DFT results

| Compound | System | Functional | Remark | Trap energy ET − EV for the +1/-1 transition, with respect to the a-In₂O₃ valence band [eV] |
|---|---|---|---|---|
| interstitial H near the interface of amorphous HfO2 on amorphous In2O3 | 2.1 Å into the amorphous HfO2 from interface 1, bonded to 1 O at charge +1, bonded to 2 Hf + 1 In at charge -1 | HISS | one site in one model; one charge is only metastable; not converged with the cell's size; its depth differs with its charge; the same calculation in HSE06 missed its lab check | 4.21 |